Simulation summary

GaBP2 (R3m) by GGA-PBEsol -> lowest optical phonon frequency at Γ (imaginary shown as negative) 124.4 cm-1
W2MoTaCN3 (P3m1, no. 156) by PET-OMat-S (machine-learned potential) -> compression modulus 347 GPa
Ge2SiC (P3m1, no. 156), (11-20) surface, 7.0 Å thick layer by GGA-PBEsol -> surface energy 0.54 J/m^2
white tin (Sn), (110) surface, 6.2 Å thick layer by MACE-MPA-0 (machine-learned potential) -> surface energy 0.48 J/m^2; vs experiment: Sn (I41/amd): mean surface energy = 0.68 J/m² (solid at melting point)
In3Ga2P2As3 (R3m), (11-20) surface, 8.2 Å film by r²SCAN -> ionisation energy 5.30 eV
BaSrTe4O12 (Amm2) by HSE -> calculated band-gap energy 3.23 eV
Al6TaTi (Cmmm, no. 65), V(Ta)× defect, 32-atom supercell, elemental reference states by PET-OMAD-S (machine-learned potential) -> formation energy 2.05 eV
SiO2, (001) film, about 9 Å thick by r²SCAN -> EA 4.18 eV
wurtzite-derived ZnSiN2 by HSE -> calculated Eg^dir 4.971 eV
C, P(C) defect in a sheet, sublattice concentration 1/32 by HSE (remark: doubtful) -> calculated max. energy gap near EF 0.779 eV
CoRu (P2/m, no. 10), (001) surface, 6.4 Å thick layer by PW91 (remark: doubtful: it includes the strain energy of another functional's geometry) -> surface energy 2.44 J/m^2
ordered Si0.5Ge2.5N4 (Pm, no. 6), V(N)× defect (site 4 of 8), supercell size: 28 atoms by GGA-PBEsol (remark: doubtful: the moment doesn't fit the electron count, so bands are partly filled on this k-mesh) -> calculated max. energy gap near EF 0.324 eV, calculated HOMO-LUMO gap 0.000 eV
ordered W0.25Mo0.75Se2 (Pmm2, no. 25), V(Se)× defect (site 1 of 4), 24-atom supercell, elemental reference states by MACE-MPA-0+D3(BJ) (machine-learned potential) -> formation energy 2.92 eV
TiZrHfN3 (Imm2, no. 44) by SevenNet-0 (machine-learned potential) (remark: without LO-TO splitting) -> highest-frequency Γ mode without LO–TO splitting 482 cm-1
ordered Ge0.75Si0.25O2 (C2, no. 5) by GGA-PBE -> E_form -1.91 eV/atom
PdPb2 (I4/mcm), (100) surface, 10.5 Å film by GGA-PBEsol -> near-Fermi-level density of states (DOS, window half-width ≈ 0.2 eV) 0.657 states/eV per atom
SnMo3S8 (P-6m2), neutral Sn-on-S antisite (site 3 of 4), 36-atom cell by PBE+D3(BJ) -> average outward movement of the atoms coordinating the defect site 0.122 Å, displacement d_max of the most displaced host atom 0.136 Å
WTi9Ge6 (Amm2, no. 38), Sb(Ge) defect (site 2 of 4), sublattice concentration 1/12 by r²SCAN (remark: doubtful: it includes the strain energy of another functional's geometry) -> substitution energy E_sub 0.94 eV
NiCoPtAl3 (P4mm) by GGA-PBE -> volume 12.8 A^3/atom
VY2PO8 (I-4m2, no. 119) by GGA-PBEsol -> shear sound speed (polycrystalline) 3.621 km s⁻¹, Debye temperature (elastic) 520.0 K
ordered MgS0.25Se0.25Te0.5 (Pm, no. 6) by AM05 -> volume 29.4 A^3/atom
La4AlGa3O12 (R-3) by PBE+D3(BJ) -> orientationally averaged effective hole mass (harmonic average) 1.732 m_0
MgHfTiO5 (Amm2) by GGA-PBEsol -> orientationally averaged effective hole mass (harmonic average) 2.998 m_0
Co (Fm-3m), (111) surface, 6.0 Å film by WC -> near-Fermi-level density of states (DOS, window half-width ≈ 0.2 eV) 1.281 states/eV per atom, spin polarization near the Fermi level -76.94 %, largest on-site spin moment 1.729 Bohr magnetons
α-cristobalite GeO2 (P41212), (001) surface, 10.8 Å film by DFT-LDA -> ionisation energy 8.26 eV
AuCoAs2S2 (P2_1, no. 4), (100) surface, 5.9 Å thick layer by GGA-PBE -> surface energy 0.41 J/m^2
Pd3B (Pnma), (001) surface, 4.8 Å film by PET-MAD-S 1.6 (machine-learned potential) -> surface energy 1.45 J/m^2
Ti2Ag (I4/mmm), (110) surface, 12.1 Å film by PET-OMAD-S (machine-learned potential) -> surface energy 1.85 J/m^2
CoPtO2 delafossite by DFT-LDA -> near-Fermi-level density of states (DOS, window half-width ≈ 0.2 eV) 0.215 states/eV per atom, average Fermi velocity 5.225 10⁵ m/s
Pd2Si (P31m), Al substituting for Si (site 2 of 2), 1 in 9 by GGA-PBEsol -> substitution energy E_sub 0.21 eV
RuCo3Nb2Ti2 (Fmmm, no. 69) by WC -> magnetic moment 0.51 μB/atom
ordered Rb0.5K1.5SeBr3Cl3 (R3m, no. 160) by SevenNet-l3i5 (machine-learned potential) (remark: doubtful: it includes the strain energy of another functional's geometry) -> excess enthalpy over a mechanical mixture of R-3m K2SeBr3Cl3 and R-3m Rb2SeBr3Cl3 0.344 meV per atom